DFT results

Crystal  Symmetry  System  Theory  Energy of the first S K-edge peak below the conduction band minimum (BSE) [eV]  X-ray linear dichroism (XLD) at the sulfur K edge [Mb]
cubic (SF<sub>3</sub>)(BF<sub>4</sub>)  P23, cubic  element: S  BSE on r2SCAN  7.8  0.00